Within r2SCAN+rVV10, Cs3GdF6 in Ia-3 is found to have a bulk modulus of 28 GPa. RaHfN2 in Cmce was studied in HSE06, where its computed band gap equals 1.7 eV. Within r²SCAN, ZnK2S2 in No. 72 is found to have a bulk modulus of 29 GPa. The (110) surface of BaSrRhTaO6 in F-43m was studied in r²SCAN, where its surface energy equals 1.7 J/m². Within r²SCAN, CoZn3Se4 in No. 115 is found to have a net magnetic moment of 0.0 μB per atom. Within HSE06, BaGeN2 in Cmce is found to have a computed band gap of 3.5 eV. Within HSE06, NiZnMgO3 in No. 156 (remark: without LO-TO splitting) is found to have a highest zone-center phonon frequency of 598 cm⁻¹. Within r²SCAN, TaNbS in P4/nmm is found to have a formation energy of -0.8 eV per atom. Within HSE06, ScKOF2 in No. 123 is found to have a computed band gap of 5.6 eV. Within r²SCAN, Rh3Mn4Te4 in No. 160 is found to have a computed band gap of 0.0 eV. Within r²SCAN, Gd4Ti3O12 in P21/c is found to have a bulk modulus of 152 GPa. a (10-13)-oriented ZrY5N6 surface in No. 194 was studied in r²SCAN, where its surface energy equals 2.2 J/m². Within r²SCAN, the (010) surface of silver aluminum sulfide (AgAlS2) in No. 33 is found to have an adsorption energy of whole H2 in r2SCAN of -0.09 eV. Within r²SCAN, BeBa2O3 in No. 12 is found to have a density of 5.34 g/cm³, an energy above competing phases of 92 meV/atom and a cohesive energy of 5.52 eV/atom. In2Se5 in No. 19 was studied in r2SCAN+D4, where its mean surface energy of the equilibrium shape equals 0.27 J/m², its share of the equilibrium shape on its main form of face equals 50 %, its flatness of the equilibrium shape equals 1.93, its elongation of the equilibrium shape equals 1.22 and its formation energy of a 5 nm particle equals -0.388 eV per atom. A neutral Cu vacancy in Ag22Cu8TiTa8MoTe36Se4 in P-4 was studied in r2SCAN+rVV10, where its change of the net moment by a vacancy equals 0.00 μB. AuSr16Tl15Br32Cl16 in No. 35 was studied in r2SCAN+rVV10, where its formation energy equals -1.9 eV per atom. Within r²SCAN, HfIrSi in Pnma is found to have a root-mean-square Fermi velocity of 2.85 10⁵ m/s, a plasma frequency along a of 2.50 eV, a plasma frequency along b of 2.77 eV and a plasma frequency along c of 3.11 eV. Fe2Ba2GeO7 in No. 19 was studied in r2SCAN+U, where its shear modulus equals 34 GPa and its Young's modulus equals 90 GPa. Ta41Sb6Se10 in No. 5 was studied in r²SCAN, where its shear modulus equals 36 GPa and its Young's modulus equals 97 GPa. Within HSE06, LaNaSiO4 in No. 62 is found to have a computed least direct gap of 5.78 eV, a density of 4.12 g/cm³ and an energy above competing phases of -8 meV/atom. BiLaO3 in No. 166 was studied in r2SCAN+U, where its density equals 7.19 g/cm³ and its energy above competing phases equals 49 meV/atom. Tm2Ca3Ge3O12 garnet was studied in r²SCAN (remark: 4f levels left out), where its computed band gap equals 4.1 eV. Li3SbO6H6F2 in No. 166 was studied in r2SCAN+rVV10, where its density equals 3.26 g/cm³, its energy above competing phases equals 39 meV/atom and its cohesive energy equals 3.99 eV/atom.